Calculated properties

With DFT (r2SCAN), we obtain for GaZr2CS2 in P-3m1 a magnetic moment per atom of 0.00 μB/atom.
Calculations on PdBa2Ge3 in P6/mmm with DFT (r2SCAN) yield a magnetic moment per atom of 0.00 μB/atom.
With r²SCAN+U, we obtain for Al2NiBe2GeO8 in P2_1/m a magnetic moment per atom of 0.00 μB/atom.
With DFT (r2SCAN), we obtain for ScMgGeAs in Cmcm a magnetic moment per atom of 0.00 μB/atom.
Calculations on Ta4CuPr8Li3O24 in P-1 with DFT (r2SCAN) (remark: 4f moments left out) yield a magnetic moment per atom of 0.00 μB/atom.
With DFT (r2SCAN), we obtain for Th2AcCsTe4 in R-3m a magnetic moment per atom of 0.00 μB/atom.
Calculations on Pd4Se in P-42_1c with hybrid DFT (HSE06) yield a magnetic moment per atom of 0.00 μB/atom.
Calculations on SnCuLiTe2 in Pnma with r²SCAN+rVV10 yield a magnetic moment per atom of 0.00 μB/atom.
With DFT (r2SCAN), we obtain for gasparite-(La) (LaAsO4) a magnetic moment per atom of 0.00 μB/atom.
Calculations on Ti2SnO6 in Imma with r²SCAN+U yield a magnetic moment per atom of 0.00 μB/atom.
Calculations on Au17Zr36C18P in P-6m2 with DFT (r2SCAN) yield a magnetic moment per atom of 0.00 μB/atom.
With r²SCANh, we obtain for Ga25TlSbAs25 in R3 a magnetic moment per atom of 0.00 μB/atom.
Calculations on Ag2Cu4Nb3 in I4/mmm with DFT (r2SCAN) yield a magnetic moment per atom of 0.00 μB/atom.
With HSE06+D3, we obtain for PbI2 in P6_3/mmc a magnetic moment per atom of 0.00 μB/atom.
With DFT-PBEsol, we obtain for TaNbC in Pnma a magnetic moment per atom of 0.00 μB/atom.
With DFT (r2SCAN), we obtain for AlNb3P6O24 in R3 a magnetic moment per atom of 0.00 μB/atom.
Calculations on LiBiMg7Sn3O16 in P2 with DFT (r2SCAN) yield a magnetic moment per atom of 0.00 μB/atom.
With DFT (r2SCAN), we obtain for PdIrMo in P2/m a magnetic moment per atom of 0.00 μB/atom.
With r²SCAN+U+rVV10, we obtain for alpha-MoCs2O4 in Pnma a magnetic moment per atom of 0.00 μB/atom.
Calculations on Ni6Ge6P in Pmn2_1 with DFT (r2SCAN) yield a magnetic moment per atom of 0.00 μB/atom.
Calculations on In3Y7N2 in Cmmm with DFT (r2SCAN) yield a magnetic moment per atom of 0.00 μB/atom.
With DFT (r2SCAN), we obtain for Sn4ZnPt5Pd4Sc5 in Imm2 a magnetic moment per atom of 0.00 μB/atom.
With r²SCAN+rVV10, we obtain for Sr4Sb2S in I-42d a magnetic moment per atom of 0.00 μB/atom.
Calculations on NiRb2As2 in Cmcm with DFT (r2SCAN) yield a magnetic moment per atom of 0.00 μB/atom.
With r²SCAN+rVV10, we obtain for HfIBr2 in Pmmn a magnetic moment per atom of 0.00 μB/atom.
With DFT (r2SCAN), we obtain for CsGaH3 in C2/m a magnetic moment per atom of 0.00 μB/atom.
Calculations on Ga4SbAs2P in Pmn21 with r²SCAN+rVV10 yield a magnetic moment per atom of 0.00 μB/atom.
With DFT (r2SCAN), we obtain for Y2LaN3 in P4/nmm a magnetic moment per atom of 0.00 μB/atom.
Calculations on Mo2TaTe4 in P-1 with DFT (r2SCAN) yield a magnetic moment per atom of 0.00 μB/atom.
Calculations on Ir3LaB in Cm with DFT (r2SCAN) yield a magnetic moment per atom of 0.00 μB/atom.
Calculations on rock-salt HoSe in Fm-3m with DFT (r2SCAN) (remark: 4f moments left out) yield a magnetic moment per atom of 0.00 μB/atom.
With DFT (r2SCAN), we obtain for Ti5Sc3N8 in R-3m a magnetic moment per atom of 0.00 μB/atom.